Q: What does LDA on r2SCAN+rVV10 geometries give for a freestanding (001)-oriented tetragonal HfO₂ (P42/nmc) thin film with a thickness of 8 cation layers (indexed on a 3.6 × 3.6 × 5.2 Å cell, with 2 × (O replaced by 2 F) on each face per 25 Å² cell) (remark: not checked against measurements; the film left that phase as it relaxed, and what it became depends on the search)?
A: The excess energy per surface area (mean of both faces, relative to the crystal and free HF and H2O at 0 K) is -1.441 J/m², the energy relative to the bulk monoclinic (P21/c) phase and free HF and H2O at 0 K is -171.3 meV per cation, the energy change from the bare film (per O replaced by 2 F, taking up HF and giving off H2O, negative if favorable) is -2.536 eV and the magnitude of the difference between its faces' vacuum levels is 0.00 eV.